First-principles data

We ran DFT-r2SCAN on BaAl2Sn2 (P4/nmm) and found that its lattice constant a is 5.112 Å, its lattice constant c is 10.56 Å, its density is 5.158 g/cm³, its mean distance to the nearest neighbour is 2.978 Å and its shortest distance between two atoms is 2.757 Å.
We ran DFT-r2SCAN on BaMgO2 (P4/nmm) and found that its lattice constant a is 3.936 Å and its lattice constant c is 7.797 Å.
When Ru4FeAl5 (P4/mmm) is calculated with DFT-r2SCAN, the lattice constant a is 3.023 Å and the lattice constant c is 14.44 Å.
When ordered PbCd3Se2.5Te1.5 (P1) is calculated with DFT-r2SCAN, the lattice constant a is 4.466 Å, the lattice constant b is 8.474 Å and the lattice constant c is 14.63 Å.
We ran DFT-r2SCAN on CaCu2Si (P63/mmc) and found that its lattice constant a is 4.070 Å, its lattice constant c is 9.897 Å, its density is 4.568 g/cm³, its mean distance to the nearest neighbour is 2.518 Å and its shortest distance between two atoms is 2.389 Å.
When a Ga_Si center (10-fold site) in Si3Y5 (Fmmm) (substituted fraction x = 1/12) is calculated with DFT-r2SCAN, the lattice constant a is 10.71 Å, the lattice constant b is 10.72 Å, the lattice constant c is 13.64 Å, the mean distance from the doped site to its 10 nearest neighbours is 3.211 Å and the change in volume per atom is 0.662 %.
When a C_N center in As2Ga4NSb (I-42m) (substituted fraction x = 1/4) is calculated with DFT-r2SCAN, the lattice constant a is 5.515 Å, the lattice constant c is 10.79 Å, the mean distance from the doped site to its 4 nearest neighbours is 1.997 Å and the change in volume per atom is 0.467 %.
When Bi substituting for Ge (next to 2 Ge and 2 Si) in Sn2SiGe3 (Pmm2) (1 in 12) is calculated with DFT-r2SCAN, the lattice constant a is 4.244 Å, the lattice constant b is 12.81 Å, the lattice constant c is 5.988 Å, the mean distance from the doped site to its 4 nearest neighbours is 2.753 Å and the change in volume per atom is 3.905 %.
When Zn substituting for Cd in MgCdSeTe (R3m) (25% Zn) is calculated with DFT-HSE06, the lattice constant a is 4.402 Å, the lattice constant c is 21.53 Å, the mean distance from the doped site to its 4 nearest neighbours is 2.617 Å and the change in volume per atom is -2.481 %.
When K2S4SrZn2 (C2/m) is calculated with DFT-HSE06, the lattice constant a is 15.83 Å, the lattice constant b is 4.043 Å, the lattice constant c is 8.027 Å, the density is 3.011 g/cm³, the mean distance to the nearest neighbour is 2.614 Å and the β of the conventional cell is 114.2 °.
We ran DFT-r2SCAN on a Si_Sn center in ordered Mg1.5Cd0.5SnO4 (C2/m) (substituted fraction x = 1/4) and found that its lattice constant a is 10.50 Å, its lattice constant b is 6.148 Å, its lattice constant c is 6.111 Å, its mean distance from the doped site to its 6 nearest neighbours is 1.863 Å and its change in volume per atom is -4.005 %.
When Ba6NO3F2 (C2/m) is calculated with DFT-r2SCAN, the lattice constant a is 6.823 Å, the lattice constant b is 11.85 Å, the lattice constant c is 6.854 Å, the density is 5.882 g/cm³, the mean distance to the nearest neighbour is 2.724 Å and the β of the conventional cell is 109.8 °.
We ran DFT-r2SCAN on Cu4InSb (F-43m) and found that its lattice constant a is 7.171 Å, its density is 8.840 g/cm³, its mean distance to the nearest neighbour is 2.678 Å and its mean distance from Cu to its 6 nearest neighbours is 2.535 Å.
We ran DFT-HSE06 on B substituting for Ga (site 1 of 3) in Ga2Al2PAs3 (Cm) (12.5% B) and found that its lattice constant a is 11.13 Å, its lattice constant b is 7.879 Å, its lattice constant c is 9.649 Å, its mean distance from the doped site to its 4 nearest neighbours is 2.134 Å and its change in volume per atom is -3.037 %.
When Ag2Cu3 (P4/nmm) is calculated with DFT-r2SCAN, the lattice constant a is 2.886 Å, the lattice constant c is 16.56 Å, the density is 9.785 g/cm³, the mean distance to the nearest neighbour is 2.589 Å and the shortest distance between two atoms is 2.457 Å.
When a N_As center in ordered In0.75Al0.25P0.5As0.5 (Amm2) (substituted fraction x = 1/8) is calculated with DFT-r2SCAN, the lattice constant a is 4.111 Å, the lattice constant b is 8.252 Å, the lattice constant c is 11.61 Å, the mean distance from the doped site to its 4 nearest neighbours is 2.185 Å and the change in volume per atom is -3.885 %.
We ran DFT-HSE06 on a Si_P center in Cd3I3P (Pm) (substituted fraction x = 1/4) and found that its lattice constant a is 7.519 Å, its lattice constant b is 4.385 Å, its lattice constant c is 7.983 Å, its mean distance from the doped site to its 4 nearest neighbours is 2.568 Å and its change in volume per atom is 0.765 %.
We ran DFT-HSE06 on ordered Ag2Cu2TiSe0.25S3.75 (Cm) and found that its lattice constant a is 24.80 Å, its lattice constant b is 7.921 Å and its lattice constant c is 7.926 Å.
We ran DFT-r2SCAN on a Sc_Ag center in L12 AgPt3 (Pm-3m) (substituted fraction x = 1/8) and found that its lattice constant a is 3.971 Å, its mean distance from the doped site to its 12 nearest neighbours is 2.793 Å and its change in volume per atom is 0.242 %.
We ran DFT-r2SCAN on LaPt2Zn4 (P42/mnm) and found that its lattice constant a is 7.623 Å and its lattice constant c is 4.234 Å.
We ran DFT-r2SCAN on Re substituting for Ir in fcc Ir (Fm-3m) (6.25% Re) and found that its lattice constant a is 3.845 Å, its mean distance from the doped site to its 12 nearest neighbours is 2.705 Å and its change in volume per atom is 0.097 %.
When a S_B center in BMn2 (I4/mcm) (substituted fraction x = 1/8) is calculated with DFT-r2SCAN, the lattice constant a is 5.064 Å, the lattice constant c is 4.114 Å, the mean distance from the doped site to its 10 nearest neighbours is 2.209 Å and the change in volume per atom is 2.739 %.
We ran DFT-r2SCAN on a Ni_Si center in cubic perovskite O3SiSr (substituted fraction x = 1/8) and found that its lattice constant a is 3.701 Å, its mean distance from the doped site to its 6 nearest neighbours is 2.014 Å and its change in volume per atom is 3.578 %.
We ran r2SCAN+D3(BJ) on ClI2Sc (C2/m) and found that its lattice constant a is 7.149 Å, its lattice constant b is 11.72 Å, its lattice constant c is 7.199 Å, its density is 3.874 g/cm³, its mean distance to the nearest neighbour is 2.688 Å and its β of the conventional cell is 108.1 °.